Simulation summary

According to collision-limit rate theory on PBE0-D3(BJ)//ωB97X-D3(BJ), the gas-phase protolysis NiHCl + H2 → NiH2 + HCl (remark: the same calculation in ωB97M-V missed its lab check on rates; no saddle was found, and the real rate may be far lower; a ground state's spin is unsure; one step's saddle wasn't found in DFT) has a common logarithm of an upper bound on the second-order rate coefficient in cm³ molecule⁻¹ s⁻¹ at 100 °C in the infinite-pressure limit of -27.9, a common logarithm of an upper bound on the second-order rate coefficient in cm³ molecule⁻¹ s⁻¹ at 200 °C in the infinite-pressure limit of -23.8, a common logarithm of an upper bound on the second-order rate coefficient in cm³ molecule⁻¹ s⁻¹ at 300 °C in the infinite-pressure limit of -21.1 and a common logarithm of an upper bound on the second-order rate coefficient in cm³ molecule⁻¹ s⁻¹ at 400 °C in the infinite-pressure limit of -19.3.
According to rev-vdW-DF2, an ordered monolayer of the amine C6H7N (R-NH2 → RNH2*, R = phenyl) on bare (100)-oriented copper surface (4.51 molecules per square nanometre, with 2 in the computational cell) (remark: this kind of calculation missed its lab check; such changes were mostly too negative; not every molecule is bonded to the surface) has a coating-induced work function change of -1.31 eV.
According to HSE06, Cu on Ti's site in anatase TiO2 in I41/amd (net spin 2 μB at charge -1 and 1 μB at charge -2) (remark: such energies were too low in their lab check) has a vertical optical emission energy, conduction band to defect, charge -1 before capture of 1.09 eV and a Franck-Condon photoionization energy for electron release from charge -2 of 3.14 eV.
According to TASK on r²SCAN+rVV10 geometries, a ferroelectric o-phase (Pca21) Hf0.5Zr0.5O2 (001) layer between two grounded N-terminated TiN (111) contacts (8 cation planes thick, ordered alloy, rock-salt TiN strained to fit the film, abrupt single-domain model, polarization counted from cubic fluorite, with 1 O removed for each outermost cation at its top interface, polarized away from the top interface) (remark: the same calculation in HSE06 missed its lab check) has an electron injection barrier at the electrode from which the polarization points away of 2.63 eV, an n-type Schottky barrier with polarisation pointing towards the interface of 4.92 eV, a φ_Bp at the interface where P points from the electrode into the film of 2.80 eV and a p-type SBH (polarization into the interface) of 0.51 eV.
At the r2SCAN level, an O atom (bonded to 1 In and 2 Ga; 2.73 Å from the defect) at interstitial H (charge -1; as a hydroxyl; nearest metals In at 2.4 Å, Ga at 2.4 Å, Ga at 2.5 Å, Ga at 2.8 Å and Ga at 3.1 Å) in amorphous ternary oxide containing indium and gallium in a mole ratio of 1 to 1 (remark: such values missed their lab check; a learned potential made the glass; it may ionize in a larger cell; metals trap two of the electrons, and in HSE06 such forms are almost never as stable as charge +1) shows a NQCC C_Q for ¹⁷O of 3.77 MHz and an electric field gradient asymmetry parameter of 0.65.
At the LAK on r²SCAN geometries level, an O atom (bonded to 4 In; 2.74 Å from the defect) at an O vacancy (charge 0; the missing O was bonded to 4 In; nearest metals In at 1.9 Å, In at 2.3 Å, In at 2.6 Å, In at 2.6 Å and In at 2.8 Å) in a-In–Ga–Zn–O with cation ratio In:Ga:Zn = 3:1:1 (remark: such values missed their lab check; a learned potential made the glass; it may ionize in a larger cell) shows a NQCC C_Q for ¹⁷O of 3.05 MHz.
According to PBEsol, a 3-atom Nb cluster on bare C54 TiSi2, (001) face (minimum-energy geometry found, adsorbate–surface reaction allowed) (remark: the same calculation in r2SCAN+rVV10 missed its lab check; may include a change of the surface itself; it reacts with the surface, and a lower structure may well be missing; the thin slab distorts; the surface is metastable, as it has a lower form) has a binding energy per atom relative to isolated adatoms (positive = bound) of -1.03 eV and a ΔE per atom relative to bulk metal of 0.04 eV.
At the HSE06 level, a La–Mg defect pair (La_Al–Mg_Al) in alpha-Al2O3 in R-3c (charge 0, spin 1/2, about C1 symmetry, nucleus: Al with 6 O at 1.85 to 1.97 Å, 1.86 Å from the atom with the most spin) (remark: the isotropic part lacks core polarization) shows an isotropic ²⁷Al HFCC of -11.7 MHz and a ²⁷Al anisotropic hyperfine constant b (A∥ = a + 2b) of 0.72 MHz.